ilmenite ZnSnO$_3$ / r2SCAN / mean force-constant self-term for Zn: 125 N/m / mean force-constant self-term for Sn: 429 N/m / mean force-constant self-term for O: 208 N/m
YAgS2 (space group P-421m) / r2SCAN / single-crystal elastic constant C11: 111 GPa / single-crystal elastic constant C12: 58.7 GPa / single-crystal elastic constant C13: 50.5 GPa / single-crystal elastic constant C33: 100 GPa / single-crystal elastic constant C44: 32.2 GPa / single-crystal elastic constant C66: 47.7 GPa
KH3PO3F (space group P21/c), holes / r2SCAN + SOC (remark: The holes are so heavy that they may hop rather than move in bands, which the calculation assumes) / peak thermoelectric power factor per relaxation time at 300 K: 2.9 ×10¹⁰ W/(m K² s) / peak thermoelectric power factor per relaxation time at 600 K: 1.9 ×10¹⁰ W/(m K² s) / peak thermoelectric power factor per relaxation time at 900 K: 1.5 ×10¹⁰ W/(m K² s)
triclinic cobalt vanadium oxide CoVO$_3$ (space group P$\bar{1}$, #2) / r2SCAN+U and HSE06 / ε$_s$: 18.7